Calculated properties

Within GGA-PBEsol, Al diffusion along the Σ7 (111) twist grain boundary in fcc Cu (remark: the same calculation in r2SCAN missed its lab check) is found to have a substitutional Al energy relative to the most stable Al site there of 0.00 eV and a relative energy of the substitutional Al–vacancy pair on Cu sites, referenced to the most stable Al state there of 0.55 eV.